Relaxed structures from a DFT study of MoCl4 adsorbed on Mo(110) precovered with 10.7 CO per nm²

They can include metastable forms and reference structures, such as a clean host or a free molecule. Learned potentials proposed many of the starting structures, and made any amorphous part.

A slab (C12Cl4Mo65O12), relaxed in rev-vdW-DF2 with the first 32 atoms held:
93
Lattice="10.9074 0 0 -3.6358 10.2836 0 0 0 27.5" pbc="T T F"
Mo 0 0 6
Mo 2.727 0 6
Mo 5.454 0 6
Mo 8.181 0 6
Mo -0.909 2.571 6
Mo 1.818 2.571 6
Mo 4.545 2.571 6
Mo 7.272 2.571 6
Mo -1.818 5.142 6
Mo 0.909 5.142 6
Mo 3.636 5.142 6
Mo 6.363 5.142 6
Mo -2.727 7.713 6
Mo 0 7.713 6
Mo 2.727 7.713 6
Mo 5.454 7.713 6
Mo 0.909 1.285 8.226
Mo 3.636 1.285 8.226
Mo 6.363 1.285 8.226
Mo 9.089 1.285 8.226
Mo 0 3.856 8.226
Mo 2.727 3.856 8.226
Mo 5.454 3.856 8.226
Mo 8.181 3.856 8.226
Mo -0.909 6.427 8.226
Mo 1.818 6.427 8.226
Mo 4.545 6.427 8.226
Mo 7.272 6.427 8.226
Mo -1.818 8.998 8.226
Mo 0.909 8.998 8.226
Mo 3.636 8.998 8.226
Mo 6.363 8.998 8.226
Mo 1.832 2.561 10.42
Mo 4.556 2.571 10.398
Mo 7.269 2.556 10.426
Mo 3.656 5.154 10.422
Mo -0.016 7.694 10.449
Mo 2.709 7.692 10.444
Mo 2.728 0.001 10.457
Mo 8.157 0.006 10.456
Mo 10.889 0.008 10.472
Mo -0.893 2.564 10.468
Mo 0.906 5.127 10.498
Mo 6.366 5.145 10.452
Mo 9.084 5.13 10.473
Mo -2.705 7.715 10.463
Mo 5.466 7.747 10.469
Mo 1.811 10.274 10.463
Mo 2.773 3.774 12.62
Mo 8.214 3.892 12.645
Mo 6.35 9.031 12.627
Mo 3.606 1.235 12.697
Mo 0.878 1.253 12.718
Mo 6.333 1.295 12.686
Mo 9.075 1.362 12.72
Mo 0.111 3.852 12.66
Mo 5.497 3.868 12.658
Mo -0.924 6.424 12.742
Mo 1.845 6.39 12.655
Mo 4.497 6.407 12.703
Mo 7.221 6.493 12.695
Mo -1.85 9.009 12.673
Mo 0.921 8.968 12.675
Mo 3.671 9.059 12.706
C 8.456 5.372 14.089
C -1.277 7.892 14.289
C 8.344 2.192 14.438
C 6.534 7.281 14.429
C 2.811 0.572 14.462
C 5.52 1.564 14.536
C 3.635 6.586 14.524
C 4.389 9.583 14.529
C 0.053 1.197 14.575
C 2.736 3.473 14.644
C 5.613 4.418 14.628
Cl 0.452 5.469 14.648
C 1.586 8.863 14.588
O 8.57 5.438 15.36
O -1.268 7.72 15.518
O 2.666 0.357 15.602
O 8.138 2.479 15.552
O 6.411 7.58 15.551
O -0.134 1.128 15.722
O 5.323 1.627 15.679
O 3.379 6.607 15.661
O 1.735 8.875 15.736
O 4.622 9.746 15.658
O 2.703 3.383 15.795
O 5.708 4.601 15.765
Mo -1.301 6.123 16.825
Cl -0.74 4.065 17.543
Cl 0.409 7.145 17.877
Cl 7.954 6.631 18.226

A slab (C12Cl4Mo65O12), relaxed in rev-vdW-DF2 with the first 32 atoms held:
93
Lattice="10.9074 0 0 -3.6358 10.2836 0 0 0 27.5" pbc="T T F"
Mo 0 0 6
Mo 2.727 0 6
Mo 5.454 0 6
Mo 8.181 0 6
Mo -0.909 2.571 6
Mo 1.818 2.571 6
Mo 4.545 2.571 6
Mo 7.272 2.571 6
Mo -1.818 5.142 6
Mo 0.909 5.142 6
Mo 3.636 5.142 6
Mo 6.363 5.142 6
Mo -2.727 7.713 6
Mo 0 7.713 6
Mo 2.727 7.713 6
Mo 5.454 7.713 6
Mo 0.909 1.285 8.226
Mo 3.636 1.285 8.226
Mo 6.363 1.285 8.226
Mo 9.089 1.285 8.226
Mo 0 3.856 8.226
Mo 2.727 3.856 8.226
Mo 5.454 3.856 8.226
Mo 8.181 3.856 8.226
Mo -0.909 6.427 8.226
Mo 1.818 6.427 8.226
Mo 4.545 6.427 8.226
Mo 7.272 6.427 8.226
Mo -1.818 8.998 8.226
Mo 0.909 8.998 8.226
Mo 3.636 8.998 8.226
Mo 6.363 8.998 8.226
Mo 1.832 2.561 10.421
Mo 4.556 2.571 10.398
Mo 7.268 2.557 10.426
Mo 3.656 5.154 10.421
Mo -0.015 7.694 10.448
Mo 2.71 7.693 10.444
Mo 2.727 0.001 10.457
Mo 8.156 0.008 10.457
Mo 10.888 0.008 10.471
Mo -0.893 2.564 10.468
Mo 0.907 5.127 10.498
Mo 6.366 5.145 10.452
Mo 9.085 5.131 10.473
Mo -2.705 7.716 10.463
Mo 5.466 7.747 10.469
Mo 1.811 10.274 10.463
Mo 2.777 3.777 12.618
Mo 8.217 3.897 12.647
Mo 6.353 9.034 12.627
Mo 3.608 1.237 12.697
Mo 0.881 1.259 12.717
Mo 6.334 1.299 12.687
Mo 9.076 1.364 12.72
Mo 0.113 3.853 12.661
Mo 5.499 3.871 12.659
Mo -0.921 6.427 12.74
Mo 1.848 6.391 12.655
Mo 4.499 6.409 12.702
Mo 7.223 6.495 12.694
Mo -1.849 9.014 12.671
Mo 0.924 8.971 12.678
Mo 3.672 9.061 12.706
C 8.461 5.38 14.09
C -1.256 7.9 14.282
C 8.335 2.2 14.433
C 6.545 7.287 14.429
C 2.805 0.581 14.461
C 5.513 1.584 14.531
C 3.639 6.602 14.523
C 4.419 9.594 14.514
C 0.067 1.279 14.578
C 2.749 3.484 14.643
C 5.614 4.435 14.625
Cl 0.458 5.468 14.646
C 1.603 8.888 14.588
O 8.576 5.452 15.36
O 8.129 2.487 15.547
O -1.246 7.73 15.513
O 2.66 0.364 15.601
O 6.424 7.583 15.553
O 4.662 9.759 15.642
O -0.116 1.245 15.727
O 5.314 1.652 15.674
O 3.382 6.628 15.66
O 1.757 8.911 15.736
O 2.718 3.397 15.795
O 5.71 4.619 15.762
Mo -1.289 6.139 16.822
Cl -0.754 4.08 17.555
Cl 0.44 7.141 17.861
Cl 7.978 6.675 18.227

A slab (C12Cl4Mo65O12, net moment 0.5 μB), relaxed in rev-vdW-DF2 with the first 32 atoms held:
93
Lattice="10.9074 0 0 -3.6358 10.2836 0 0 0 27.5" pbc="T T F"
Mo 0 0 6
Mo 2.727 0 6
Mo 5.454 0 6
Mo 8.181 0 6
Mo -0.909 2.571 6
Mo 1.818 2.571 6
Mo 4.545 2.571 6
Mo 7.272 2.571 6
Mo -1.818 5.142 6
Mo 0.909 5.142 6
Mo 3.636 5.142 6
Mo 6.363 5.142 6
Mo -2.727 7.713 6
Mo 0 7.713 6
Mo 2.727 7.713 6
Mo 5.454 7.713 6
Mo 0.909 1.285 8.226
Mo 3.636 1.285 8.226
Mo 6.363 1.285 8.226
Mo 9.089 1.285 8.226
Mo 0 3.856 8.226
Mo 2.727 3.856 8.226
Mo 5.454 3.856 8.226
Mo 8.181 3.856 8.226
Mo -0.909 6.427 8.226
Mo 1.818 6.427 8.226
Mo 4.545 6.427 8.226
Mo 7.272 6.427 8.226
Mo -1.818 8.998 8.226
Mo 0.909 8.998 8.226
Mo 3.636 8.998 8.226
Mo 6.363 8.998 8.226
Mo 8.175 0.006 10.447
Mo -0.9 2.573 10.449
Mo 7.284 2.574 10.448
Mo 0.921 5.122 10.436
Mo 3.638 5.135 10.443
Mo 2.71 7.721 10.427
Mo 5.442 7.704 10.425
Mo 8.161 7.696 10.419
Mo -3.627 10.276 10.439
Mo 2.732 0.014 10.459
Mo 1.833 2.561 10.451
Mo 4.559 2.564 10.464
Mo 6.365 5.139 10.453
Mo -1.809 5.153 10.471
Mo -0.012 7.714 10.493
Mo 1.792 10.279 10.491
Mo -0.873 6.401 12.603
Mo -1.848 8.964 12.639
Mo 6.363 9.047 12.646
Mo 0.942 1.254 12.688
Mo 3.648 1.324 12.749
Mo 6.394 1.319 12.693
Mo 9.127 1.301 12.679
Mo 0.032 3.836 12.686
Mo 2.744 3.87 12.662
Mo 5.462 3.87 12.696
Mo 8.194 3.882 12.691
Mo 1.815 6.438 12.661
Mo 4.532 6.471 12.675
Mo 7.244 6.485 12.727
Mo 3.655 9.045 12.656
Mo 0.9 9.086 12.756
C 0.856 6.621 14.417
C 6.049 6.905 14.393
C 3.502 6.97 14.387
C 8.607 1.91 14.538
C -0.827 4.335 14.453
C 1.954 4.25 14.494
C 4.649 4.382 14.479
C 7.4 4.466 14.458
C 0.429 1.745 14.591
C 5.955 1.938 14.568
Cl -2.031 7.345 14.57
C 6.223 9.623 14.592
C 3.506 9.73 14.558
Mo -1.344 9.997 14.859
Cl 3.245 1.788 15.165
Cl 0.828 9.305 15.224
O 3.321 7.073 15.537
O 1.798 4.321 15.643
O -0.986 4.501 15.593
O 4.507 4.522 15.626
O 7.259 4.608 15.606
O 0.595 6.618 15.551
O 5.988 7.008 15.558
O 0.278 1.949 15.728
O 5.933 2.096 15.716
O 8.537 2.051 15.686
O 6.167 9.76 15.739
O 3.525 9.871 15.707
Cl -2.036 9.544 16.994

A slab (C12Cl4Mo65O12), relaxed in rev-vdW-DF2 with the first 32 atoms held:
93
Lattice="10.9074 0 0 -3.6358 10.2836 0 0 0 27.5" pbc="T T F"
Mo 0 0 6
Mo 2.727 0 6
Mo 5.454 0 6
Mo 8.181 0 6
Mo -0.909 2.571 6
Mo 1.818 2.571 6
Mo 4.545 2.571 6
Mo 7.272 2.571 6
Mo -1.818 5.142 6
Mo 0.909 5.142 6
Mo 3.636 5.142 6
Mo 6.363 5.142 6
Mo -2.727 7.713 6
Mo 0 7.713 6
Mo 2.727 7.713 6
Mo 5.454 7.713 6
Mo 0.909 1.285 8.226
Mo 3.636 1.285 8.226
Mo 6.363 1.285 8.226
Mo 9.089 1.285 8.226
Mo 0 3.856 8.226
Mo 2.727 3.856 8.226
Mo 5.454 3.856 8.226
Mo 8.181 3.856 8.226
Mo -0.909 6.427 8.226
Mo 1.818 6.427 8.226
Mo 4.545 6.427 8.226
Mo 7.272 6.427 8.226
Mo -1.818 8.998 8.226
Mo 0.909 8.998 8.226
Mo 3.636 8.998 8.226
Mo 6.363 8.998 8.226
Mo 5.446 0.011 10.442
Mo 3.641 5.145 10.43
Mo 6.378 5.148 10.443
Mo -2.711 7.691 10.431
Mo 0.005 7.706 10.44
Mo 2.719 7.72 10.449
Mo -0.92 10.282 10.426
Mo 4.518 10.273 10.434
Mo -0.908 2.58 10.478
Mo 1.795 2.562 10.483
Mo 4.539 2.572 10.451
Mo 7.272 2.563 10.463
Mo -1.804 5.131 10.454
Mo 0.917 5.133 10.459
Mo 5.458 7.725 10.456
Mo -3.629 10.27 10.478
Mo 9.111 1.212 12.58
Mo 5.451 3.907 12.635
Mo 6.4 8.951 12.591
Mo 3.675 1.368 12.658
Mo 6.361 1.362 12.722
Mo 2.732 3.884 12.684
Mo -0.896 6.434 12.661
Mo 1.818 6.429 12.683
Mo 7.291 6.421 12.671
Mo 4.544 6.451 12.666
Mo -1.803 9.016 12.673
Mo 0.906 9.054 12.693
Mo 3.624 9.082 12.676
Mo 0.957 1.364 12.801
Mo 8.18 3.82 12.775
Mo 0.01 3.875 12.752
C 7.841 2.163 14.301
C 3.702 6.948 14.437
C 6.392 6.921 14.423
C -2.826 9.188 14.399
C -0.233 9.403 14.412
C 2.204 9.415 14.366
C -1.673 6.825 14.498
C 1.013 6.825 14.498
C 4.021 1.795 14.624
C 2.348 4.292 14.636
C 4.985 4.39 14.556
C 7.596 4.547 14.584
Cl 5.204 9.802 14.562
O 6.729 1.724 14.739
Mo 9.769 2.181 14.814
Cl -0.423 4.329 15.169
Cl 1.152 1.545 15.265
O -3.103 9.179 15.529
O 2.314 9.557 15.522
O -1.832 6.918 15.643
O 0.876 6.943 15.647
O 3.569 7.099 15.585
O 6.218 7.099 15.56
O -0.374 9.489 15.568
O 4.912 4.54 15.7
O 7.506 4.697 15.729
O 4.175 1.889 15.761
O 2.316 4.425 15.783
Cl 9.126 1.873 17.026

A slab (C12Cl4Mo65O12), relaxed in rev-vdW-DF2 with the first 32 atoms held:
93
Lattice="10.9074 0 0 -3.6358 10.2836 0 0 0 27.5" pbc="T T F"
Mo 0 0 6
Mo 2.727 0 6
Mo 5.454 0 6
Mo 8.181 0 6
Mo -0.909 2.571 6
Mo 1.818 2.571 6
Mo 4.545 2.571 6
Mo 7.272 2.571 6
Mo -1.818 5.142 6
Mo 0.909 5.142 6
Mo 3.636 5.142 6
Mo 6.363 5.142 6
Mo -2.727 7.713 6
Mo 0 7.713 6
Mo 2.727 7.713 6
Mo 5.454 7.713 6
Mo 0.909 1.285 8.226
Mo 3.636 1.285 8.226
Mo 6.363 1.285 8.226
Mo 9.089 1.285 8.226
Mo 0 3.856 8.226
Mo 2.727 3.856 8.226
Mo 5.454 3.856 8.226
Mo 8.181 3.856 8.226
Mo -0.909 6.427 8.226
Mo 1.818 6.427 8.226
Mo 4.545 6.427 8.226
Mo 7.272 6.427 8.226
Mo -1.818 8.998 8.226
Mo 0.909 8.998 8.226
Mo 3.636 8.998 8.226
Mo 6.363 8.998 8.226
Mo 4.56 2.574 10.397
Mo 7.274 2.558 10.429
Mo 3.65 5.143 10.424
Mo 2.71 7.693 10.445
Mo 5.441 7.713 10.416
Mo -0.001 0.018 10.467
Mo -0.9 2.576 10.458
Mo 1.817 2.553 10.454
Mo 0.904 5.132 10.498
Mo 6.37 5.148 10.454
Mo 9.083 5.133 10.481
Mo -2.707 7.726 10.478
Mo -0.018 7.698 10.458
Mo -0.901 10.28 10.452
Mo 1.818 10.275 10.461
Mo 4.533 10.277 10.456
Mo 2.78 3.779 12.626
Mo 3.628 1.235 12.687
Mo 0.904 1.319 12.656
Mo 6.351 1.291 12.686
Mo 9.097 1.373 12.706
Mo 0.102 3.847 12.663
Mo 5.506 3.865 12.66
Mo 8.215 3.901 12.656
Mo 1.848 6.389 12.654
Mo 4.513 6.422 12.691
Mo 7.214 6.501 12.693
Mo -1.831 9.028 12.696
Mo 0.921 8.971 12.675
Mo 3.677 9.058 12.704
Mo 6.387 9.084 12.687
Mo -0.924 6.438 12.762
C 8.457 5.376 14.102
C 7.044 10.236 14.247
C -1.295 7.871 14.301
C 6.481 7.251 14.445
C 2.932 0.535 14.462
C 8.566 2.197 14.489
C 3.631 6.543 14.511
C 5.637 1.522 14.581
C 2.75 3.442 14.641
C 5.633 4.369 14.642
Cl 0.458 5.471 14.648
C 1.533 8.78 14.594
C 4.268 9.537 14.594
O 0.002 0.331 15.351
O 8.567 5.434 15.372
O -1.315 7.725 15.537
O 2.732 0.339 15.596
O 8.396 2.473 15.608
O 3.377 6.545 15.649
O 6.345 7.458 15.586
O 5.454 1.565 15.726
O 1.664 8.756 15.743
O 4.444 9.702 15.728
O 2.72 3.342 15.792
O 5.728 4.543 15.78
Mo -1.35 6.151 16.858
Cl -0.687 4.125 17.578
Cl 0.282 7.245 17.961
Cl 7.865 6.576 18.235

A slab (C12Cl4Mo65O12), relaxed in rev-vdW-DF2 with the first 32 atoms held:
93
Lattice="10.9074 0 0 -3.6358 10.2836 0 0 0 27.5" pbc="T T F"
Mo 0 0 6
Mo 2.727 0 6
Mo 5.454 0 6
Mo 8.181 0 6
Mo -0.909 2.571 6
Mo 1.818 2.571 6
Mo 4.545 2.571 6
Mo 7.272 2.571 6
Mo -1.818 5.142 6
Mo 0.909 5.142 6
Mo 3.636 5.142 6
Mo 6.363 5.142 6
Mo -2.727 7.713 6
Mo 0 7.713 6
Mo 2.727 7.713 6
Mo 5.454 7.713 6
Mo 0.909 1.285 8.226
Mo 3.636 1.285 8.226
Mo 6.363 1.285 8.226
Mo 9.089 1.285 8.226
Mo 0 3.856 8.226
Mo 2.727 3.856 8.226
Mo 5.454 3.856 8.226
Mo 8.181 3.856 8.226
Mo -0.909 6.427 8.226
Mo 1.818 6.427 8.226
Mo 4.545 6.427 8.226
Mo 7.272 6.427 8.226
Mo -1.818 8.998 8.226
Mo 0.909 8.998 8.226
Mo 3.636 8.998 8.226
Mo 6.363 8.998 8.226
Mo 2.753 0.019 10.421
Mo 4.526 2.551 10.405
Mo 9.986 2.571 10.445
Mo 6.378 5.166 10.417
Mo 8.185 7.674 10.439
Mo 5.488 0.004 10.47
Mo 8.181 0.005 10.45
Mo 10.895 0.009 10.501
Mo 1.794 2.586 10.466
Mo 7.278 2.575 10.503
Mo -1.812 5.128 10.462
Mo 3.634 5.135 10.492
Mo 0.881 5.157 10.468
Mo 0.022 7.742 10.487
Mo 2.72 7.724 10.455
Mo 5.434 7.726 10.475
Mo 0.908 1.282 12.613
Mo 3.625 1.271 12.575
Mo 6.313 1.267 12.61
Mo 2.72 3.822 12.613
Mo 8.196 3.884 12.627
Mo 4.563 6.424 12.61
Mo 7.258 6.424 12.619
Mo 6.347 8.975 12.617
Mo 0.01 3.845 12.681
Mo 5.44 3.848 12.714
Mo 1.867 6.379 12.74
Mo 0.86 8.901 12.723
Mo -1.868 9.008 12.711
Mo 9.079 1.309 12.807
Mo -0.892 6.397 12.805
Mo 3.608 9 12.762
C 0.541 7.268 14.227
C -1.086 10.171 14.208
C 4.694 2.799 14.296
C 6.041 5.022 14.277
C -1.59 5.241 14.322
C -2.724 8.047 14.289
C 2.517 9.82 14.309
C 10.121 0.57 14.391
C 8.057 2.022 14.413
C 0.907 3.161 14.372
C 2.786 5.681 14.403
C 4.657 8.283 14.36
O 2.76 0.249 15.316
O 4.458 2.519 15.413
O 1.271 2.859 15.444
O 9.011 4.877 15.404
O 6.206 5.349 15.396
O 7.889 7.767 15.395
O 2.184 10.123 15.398
O 10.481 0.326 15.479
O 7.663 2.254 15.489
O 3.117 5.427 15.496
O 0.555 7.346 15.495
O 5.02 8.062 15.453
Cl 0.367 5.054 17.348
Mo 0.63 7.269 17.448
Cl 2.714 8.061 17.477
Cl -1.119 8.638 17.625
Cl 0.698 7.094 19.728
